La₂PdNiCu in P2₁/m / DFT-PBEsol / a-axis length: 7.214 Å / lattice constant b: 4.134 Å / cell parameter along the c axis: 7.562 Å / calculated density: 8.076 g/cm³ / average nearest-neighbor distance ⟨dNN⟩: 2.706 Å / β (conventional cell): 112.6 °
CaAuBiSe₃ in P2₁/m / DFT-PBEsol / shortest nearest-neighbor distance: 2.643 Å
CaPS3 in C2/m / MS-B86bl (remark: doubtful) / harmonic mean of the directional hole effective masses: 1.378 m_0
La6Sn2Te3S in P-1, K substituting for La (next to 2 S, 1 Sn and 3 Te), 1 in 18 / DFT-r2SCAN / a-axis length: 4.582 Å / lattice constant b: 9.175 Å / cell parameter along the c axis: 10.26 Å / ⟨d⟩ from the doped site to its 6 NNs: 3.363 Å / relative change in mean atomic volume: 1.127 %
Ni3Fe in R-3m, (11-20) surface, 6.2 Å film / DFT-r2SCAN / vacuum work function: 4.20 eV
Zr₂AgSe₄ in I4₁/amd, Li substituting for Ag (Li_Ag), on 1 of 4 sublattice sites / DFT-r2SCAN / DOS near EF (about ±0.4 eV): 0.438 states/eV per atom
Ba₂CaB₂S₆(100) in C2/m, d_slab = 5.0 Å / MS2 (remark: doubtful: it includes the strain energy of another functional's geometry) / surface formation energy: 0.50 J/m2
VW₂(001) in I4/mmm, d_slab = 13.9 Å / DFT-HSE06 / vacuum work function: 4.30 eV
Ti₈AlC₄ in C2/m, neutral H at an interstitial site (Hᵢ), 26-atom supercell, referenced to the pure elements / DFT-HSE06 (remark: doubtful: it includes the strain energy of another functional's geometry) / E_f: -0.58 eV
PuBr3 in Cmcm, sheet, 1 layer / rVV10+SOC / magnetic moment: 1.18 μ_B/atom
InGaAl6P4As4 in Imm2 / DFT (LDA) (remark: doubtful: it includes the strain energy of another functional's geometry) / formation energy from the elements: -0.46 eV atom⁻¹
Eu₃Cu₂Zn₂P₄ in P3̄m1, neutral Eu vacancy (V_Eu) (next to 3 Cu, 6 P and 3 Zn), periodic cell with 33 atoms / DFT-PBEsol / mean outward relaxation of the nearest neighbours around the defect: -0.023 Å / max. displacement of host atoms: 0.096 Å
TiMo₄(0001) in R3̄m, d_slab = 18.1 Å / HLE17 (remark: doubtful: the run may have ended in a false, metastable or unconverged electronic or spin state) / DOS near EF (about ±0.2 eV): 0.738 states/eV per atom
Ti₂Nb₂Mo₅ in Immm / DFT-PBEsol / mean atomic volume: 15.8 Å³/atom
YScAsTe in R3m / DFT-PBEsol / bulk modulus K: 77 GPa
CdMn2Br6 in C2/m / r2SCAN+rVV10 / magnetic moment: 1.11 μ_B/atom
V₂NiAu in P4/mmm, neutral Ni vacancy (Vac_Ni), periodic cell with 32 atoms / r2SCAN+rVV10 / DOS near EF (about ±0.4 eV): 0.985 states/eV per atom
NaTi₂O₄ in Fd3̄m, neutral N at an interstitial site (Nᵢ), 28-atom supercell, referenced to the pure elements / PET-OMat-S (machine-learned potential) / E_f: 2.54 eV
Y₅AgSe₂S₂ in C2/m / DFT-PBEsol / formation energy from the elements: -1.65 eV atom⁻¹
W2RuCuAl4 in Pmm2, neutral Cu-on-W antisite (12-fold site), 32-atom cell / DFT-r2SCAN / mean outward relaxation of the nearest neighbours around the defect: 0.000 Å / max. displacement of host atoms: 0.099 Å
YBiV2O8 in I-4m2, (100) surface, 10.8 Å film / DFT-r2SCAN / surface formation energy: 0.51 J/m2
pseudobrookite-type iron dititanate / TASK / largest atomic spin magnetic moment: 3.833 μB
ordered Sr₀.₅Ca₀.₅F in R3̄m / DFT-HSE06 / C44: 23.70 GPa / Poisson's ratio (Voigt–Reuss–Hill average): 0.288
Mn₄CoNi₃ in Fmm2 / DFT-r2SCAN (remark: not the ground state; doubtful) / mean atomic volume: 10.3 Å³/atom
Zr₃O in P6₃22, Re substituting for Zr (Re_Zr), on 1 of 18 sublattice sites / DFT-HSE06 / ΔE_sub: 2.27 eV
TiRu2NiSi2 in P4mm / DFT-PBEsol / DOS near EF (about ±0.4 eV): 0.660 states/eV per atom
FePt₄Zn(110) in P4/mmm, d_slab = 5.8 Å / DFT-HSE06 / magnetic moment: 0.74 μ_B/atom
HfTiBi(010) in Pnma, d_slab = 7.6 Å / r2SCAN+SOC / DOS near EF (about ±0.2 eV): 1.145 states/eV per atom
Ta₅Mo(100) in C2/m, d_slab = 9.8 Å / HSE12 / vacuum work function: 3.73 eV
FrSeO2F in P21/m / r2SCAN+D3(BJ)-ATM (remark: doubtful) / electron effective mass m*: 1.38 m_0
ZrTi2N3 in P-3m1, Mn substituting for Ti (site 1 of 2), 8.33% Mn / DFT-PBEsol / DOS near EF (about ±0.4 eV): 0.410 states/eV per atom / spin polarisation near the Fermi level: 9.40 % / total magnetic moment per cell: 3.974 μB / largest atomic spin magnetic moment: 3.198 μB
sodium permanganate (NaMnO₄) in P2₁/c, neutral Na vacancy (V_Na), periodic cell with 24 atoms / DFT (LDA) / total magnetic moment per cell: 1 μB / largest atomic spin magnetic moment: 0.338 μB